## ScPO$_4$ (100) (I4$_1$/amd)/PbS (110) (Fm-3m) heterojunction
r2SCAN+rVV10 with HSE06 band edges results
hole barrier from ScPO$_4$ into PbS: -3.76 eV
electron barrier from PbS into ScPO$_4$: 2.51 eV

## Fm-3m ThO2(111) on P63/m Si3N4(0001)
r2SCAN+rVV10 with HSE06 band edges results
hole barrier from ThO$_2$ into Si$_3$N$_4$: -2.48 eV
electron barrier from Si$_3$N$_4$ into ThO$_2$: -2.24 eV

## SrCO$_3$ (101) (Pnma)/ZrO$_2$ (100) (P4$_2$/nmc) heterojunction, fit 2
r2SCAN+rVV10 with HSE06 band edges results
hole barrier from SrCO$_3$ into ZrO$_2$: -0.564 eV
electron barrier from ZrO$_2$ into SrCO$_3$: 0.146 eV

## AlF$_3$ (01-12) (R-3c)/ZnSb$_2$O$_6$ (101) (P4$_2$/mnm) heterojunction
r2SCAN+rVV10 with HSE06 band edges results
hole barrier from AlF$_3$ into ZnSb$_2$O$_6$: -2.78 eV
electron barrier from ZnSb$_2$O$_6$ into AlF$_3$: 5.15 eV